Calculated properties

| Compound | Case | Functional | Result |
|---|---|---|---|
| TS1 for In–N cleavage by H$_{3}$PO$_{4}$ in the InN cluster model InF$_{2}$(H$_{2}$O)-NHIn(OH)$_{2}$(H$_{2}$O) in aqueous solution | 3 further explicit waters, etchant at 1 mol/L, a path on which the metal first binds the new group; at this point: In-O forms | ωB97M-V/SMD//B3LYP-D4 | In-N Wiberg bond order (bond to the leaving group) 0.51; IAO charge on the central In atom 1.64 e; intrinsic atomic orbital (IAO) charge of the departing nitrogen -0.99 e; Wiberg bond index of the forming In–O bond 0.08 |
| intermediate (INT) along the aqueous-phase pathway for In–N bond breaking by the HF$_{2}$⁻ anion in the InF$_{2}$(H$_{2}$O)-NHIn(OH)$_{2}$(H$_{2}$O) cluster model of InN | 3 further explicit waters, etchant at 1 mol/L, a path on which the metal first binds the new group; at this point: with the bond whole and a new group other than water on the metal | ωB97M-V/SMD//B3LYP-D4 | In-N Wiberg bond order (bond to the leaving group) 0.42; IAO charge on the central In atom 1.59 e; intrinsic atomic orbital (IAO) charge of the departing nitrogen -1.01 e |